ωB97M(2)//PBE0-D3(BJ) gives the gas-phase reaction SiHMe(OEt)2 + HF → SiMeF(OEt)2 + H2 a reaction enthalpy at 298 K of -151.2 kJ mol⁻¹. r2SCAN on HSE06 geometries predicts that titanium at an interstitial site in silicon-I (charge +2, spin 1, about C3v symmetry, nucleus: Ti with 10 Si at 2.48 to 2.81 Å, part of the defect and with the most spin) (remark: transition-metal guests' couplings missed their lab check; the orbital term is left out, and may be large; in a test radical the isotropic part was over 25% off the all-electron value) has a ⁴⁷Ti anisotropic hyperfine coupling b (A∥ = a + 2b) of 1.57 MHz. RPBE//r2SCAN+rVV10 predicts that the reaction BH3(g) + H* → BH2* + H2(g) (exchange with a surface group; the two bonds swap partners) at a surface Ge atom next to Ge on H-covered Si(001)-2×1 (2.36 nm² cell) (remark: not checked against measurements) has an energy change on going from the separated reactants to the separated products of -0.16 eV. a collision-limit estimate on ωB97M(2)//PBE0-D3(BJ) predicts that the gas-phase reaction Cu(hfac)2(NMe3) → Cu(hfac)2 + NMe3 (hfac: hexafluoroacetylacetonato) (remark: not checked against measurements) has a maximum possible log10 k∞ at 200 °C, k∞ in s⁻¹ of 9.0, a maximum possible log10 k∞ at 300 °C, k∞ in s⁻¹ of 10.6 and a maximum possible log10 k∞ at 400 °C, k∞ in s⁻¹ of 11.7. PBEsol on r2SCAN geometries predicts that an extra Sn atom in organosilicate glass (SiCOH) with CH2 as a quarter of its bridges (Fermi level at mid-gap) (remark: not checked against measurements; the glass is a bond-switching model; no lower charge was tried) has a preferred charge state of 0.00 e. r2SCAN+rVV10 gives ZnMe2 adsorbed on amorphous SiO2 with 4.1 OH per nm² (coverage 0.69 per nm², intact) (remark: one small patch, and a learned potential made the glass; the surface is metastable, as it has a lower form) a net Bader charge of the adsorbate of 0.04 e and an adsorption-induced vacuum level shift of 0.26 eV. r2SCAN + harmonic transition-state theory predicts that a regular Si-O bond near the interface of SiO2 on the polar faces of 4H-SiC (0.1 Å into the amorphous SiO2 from interface 1, the Si face, (0001), of 4H-SiC against SiO2, total charge 0, reaction: Si-O + H2 → Si-H + H-O) (remark: one path at one site in one model; the reactants have a lower arrangement; only H's modes are counted; no tunnelling; not checked against measurements) has a forward kinetic isotope effect, k<sub>H</sub>/k<sub>D</sub>, at 125 °C of 2.3 and a forward kinetic isotope effect, k<sub>H</sub>/k<sub>D</sub>, at 400 °C of 2.1. r2SCAN on r2SCAN+rVV10 geometries gives a Mo atom (bonded to 2 O and 2 Cl, and to 2 O of the surface) of intact adsorbed MoO2Cl2 on (-111)-oriented monoclinic ZrO<sub>2</sub> after surface hydroxylation (4.5 × 10¹⁴ OH/cm² in bridging sites) (coverage 0.75 per nm²) (remark: a bond of the surface opens; less sure, as electrons probably drifted into a level that the hole pulls down) a Bader charge of Mo with the core hole (hole charge included) of 2.29 e and a change in adsorbate Bader electron population from the ground state to the core-hole state (overestimates electron transfer) of 0.49. RPA@PBEsol//r2SCAN+rVV10 gives MoOCl<sub>4</sub> adsorbed on the Ru(0001)(2×2)-O surface with O in hcp hollows at 1/4 ML (coverage 0.99 per nm², intact) (remark: not checked against measurements; at best metastable, as a reacted form is lower in r2SCAN+rVV10) a binding energy to the surface (negative if bound) of -3.11 eV. ωB97M-V//ωB97X-D3(BJ) predicts that gaseous ScH(vinyl)2 (name: hydridodivinylscandium) has a Sc(3d) character of the attached electron's orbital in the anion's rearranged structure of 64 %, a Sc(4s) character of the attached electron's orbital in the anion's rearranged structure of 22 %, an attached-electron orbital fraction outside the space of occupied free-atom shells at the rearranged anion geometry of 14 % and a √⟨r²⟩ for the orbital holding the added electron in the rearranged anion of 1.8 Å. rev-vdW-DF2 gives dissociation of adsorbed SiCl<sub>2</sub>F into SiClF* and Cl* on Si-terminated Mo<sub>3</sub>Si(110) (remark: this method missed its lab check) an activation barrier relative to the adsorbed reactant of 0.36 eV. r2SCAN gives the oxygen-vacancy pair (O<sub>N</sub>–Vac<sub>N</sub>) in hexagonal gallium nitride (in its lowest form at each charge) (remark: not checked against measurements) a relaxation volume (charge state +1, electron reservoir at the VBM) of -0.8 Å³, a relaxation volume ΔV<sub>rel</sub> of the +1 charge state, Fermi energy at the conduction band edge of 4.9 Å³, a dE_f/dε_∥ ((001) biaxial strain, tension positive, charge state +1, E<sub>F</sub> = E<sub>VBM</sub>) of 9 meV/%, a strain derivative of the defect formation energy for uniaxial stress along [100] (tensile strain positive), charge state +1, E<sub>F</sub> at the VBM, minimum over defect orientations of -13 meV/% and a max. dE_f/dε over orientations (uniaxial stress ∥ [100], tensile ε > 0, q = +1, E<sub>F</sub> = E<sub>VBM</sub>) of 36 meV/%. r2SCAN+rVV10 predicts that a top Zn atom (originally bonded to 4 F and 1 O) carrying 2 tfac (the surface has 2 F fewer; tfac = trifluoroacetylacetonate) on fluorinated wurtzite ZnO(10-10), with 11.9 F per nm² (1.34 nm² cell) (remark: the surface is metastable, as it has a lower form) has a q<sub>Bader</sub>(Zn) of 1.46 e, a total Bader charge on the ligands of -1.40 e, a displacement of the Zn atom away from the surface of 0.12 Å, a shortest bond length between the Zn atom and the surface of 2.07 Å and a CN of Zn to the surface (remaining bonds, excluding ligands) of 3. r2SCAN+rVV10//rev-vdW-DF2 gives MoH/Mo(111) (remark: the same calculation in rev-vdW-DF2 missed its lab check) a formation energy from bulk Mo and gaseous H<sub>2</sub> of -0.52 eV. HISS predicts that As on Hf's site in monoclinic HfO2 [P21/c] (net spin 0 μB at charge -3 and 1 μB at charge -4) (remark: one charge is never the lowest (negative U); the same atoms are lower as another defect; a lower electronic state was found; it has rearranged away from the named sites; one vibration describes it poorly; the carrier changes its orbital on the way; from an extrapolated curve; such barriers missed their lab check, and real ones can be far lower) has a classical barrier to electron trapping by the defect in charge state -3, from configuration-coordinate curves of 1.77 eV and a Marcus barrier for electron capture in charge state -3 of 0.74 eV. scalar-relativistic r2SCAN predicts that an isolated pair of neutral K and Bi atoms (lowest electronic state found, relative to the separate atoms) (remark: not checked against measurements) has an interatomic potential energy U(r) at r = 0.7 Å of 751.9 eV, an interatomic potential energy U(r) at r = 0.8 Å of 464.5 eV, an interatomic potential energy U(r) at r = 0.9 Å of 300.4 eV and an interatomic potential energy U(r) at r = 1 Å of 200.4 eV. HSE06+rVV10 on r2SCAN+rVV10 geometries predicts that free-standing monolayer h-BN with a six-atom hole (one ring) (in a periodic sheet of 66 atoms) has an absolute HOMO level on the vacuum scale of -6.14 eV and a LUMO energy relative to the vacuum level of -2.23 eV. scalar-relativistic r2SCAN predicts that an isolated Al⁰–Nb⁰ atom pair (lowest electronic state found) has an energy of the HOMO with the atoms 0.5 Å apart of -4.28 eV, an energy of the HOMO with the atoms 0.6 Å apart of -4.54 eV, an energy of the HOMO with the atoms 0.7 Å apart of -4.21 eV, an energy of the HOMO with the atoms 0.8 Å apart of -4.11 eV, an energy of the HOMO with the atoms 0.9 Å apart of -3.95 eV and an energy of the HOMO with the atoms 1 Å apart of -3.69 eV. r2SCAN+rVV10+SOC gives Se on In's site in free-standing monolayer InSe (remark: such values missed their lab check) a (0/-) acceptor level above the valence band of 0.94 eV, a (0/-) acceptor level below the conduction band of 1.10 eV, a charge-state transition energy E(0/-1) on the absolute vacuum scale of -5.30 eV, a (-/2-) double acceptor level above the valence band of 2.49 eV, a (-/2-) double acceptor level below the conduction band of -0.44 eV and a charge-state transition energy E(-1/-2) on the absolute vacuum scale of -3.75 eV. harmonic transition-state theory on rev-vdW-DF2 predicts that the reaction TiCpCl3* → TiCpCl2* + Cl* on Al-terminated γ-TiAl(110) (remark: this method missed its lab check on barriers; only an estimate, as no saddle converged) has a log10 of the forward rate constant in s⁻¹ at 200 °C of 9.9, a log10 of the forward rate constant in s⁻¹ at 300 °C of 10.2, a log10 of the forward rate constant in s⁻¹ at 400 °C of 10.4, a log10 of the backward rate constant in site⁻¹ s⁻¹ at 300 °C and unit coverages of 3.6 and a log10 of the reactive sticking coefficient at 300 °C of 0.0. scalar-relativistic r2SCAN predicts that an isolated pair of neutral Na and Ge atoms (lowest electronic state found, positive if the Ge end is positive) has a net electric dipole at a pair distance of 1 Å of -4.31 D, a net electric dipole at a pair distance of 1.1 Å of -4.48 D, a net electric dipole at a pair distance of 1.2 Å of -4.60 D, a net electric dipole at a pair distance of 1.3 Å of -1.18 D, a net electric dipole at a pair distance of 1.4 Å of -1.64 D and a net electric dipole at a pair distance of 1.5 Å of -2.23 D. LDA gives Al<sub>0.67</sub>Sc<sub>0.33</sub>N:Zn (layered hexagonal, planarity enforced, Zn = 12.5% of cations, compensating V_N = 4.17% of N sites) (stress-free, one quasi-random Al26Sc16Zn6N46 cell) (remark: not checked against measurements) a relative energy with respect to the wurtzite phase of 9.7 meV per formula unit. harmonic transition-state theory on rev-vdW-DF2 predicts that the reaction AlHF* → AlF* + H* on W(110) (remark: this method missed its lab check on barriers) has a log10 of the forward rate constant in s⁻¹ at 200 °C of 12.8, a log10 of the forward rate constant in s⁻¹ at 300 °C of 12.9, a log10 of the forward rate constant in s⁻¹ at 400 °C of 12.9 and a log10 of the backward rate constant in site⁻¹ s⁻¹ at 300 °C and unit coverages of 11.5. r2SCAN with a full core hole gives an O atom (of a hydroxyl; neighbours Zn at 2.13 Å (which has 5 O), In at 2.21 Å (5 O), In at 2.49 Å (6 O); H at 0.970 Å; 0.97 Å from the defect) at interstitial H (charge +1; as a hydroxyl; nearest metals Zn at 2.4 Å, Zn at 2.5 Å, In at 2.6 Å, In at 2.8 Å and Ga at 3.3 Å) in amorphous InGaZnO4 (cooled at 3 K/ps) (1 eV broadening, energy scale calibrated to ZnO's measured peak) (remark: such values missed their lab check; a learned potential made the glass) an onset energy of the oxygen K-edge NEXAFS spectrum at the 0.25 Mb level of 533.02 eV, a normalized first moment of the O K-edge XAS spectrum over 528–548 eV of 539.09 eV, an E<sub>peak</sub> (O K-edge XAS, peak 1 of 2) of 535.4 eV and an energy of the 2nd of 2 peaks in the O K-edge XANES of 538.7 eV.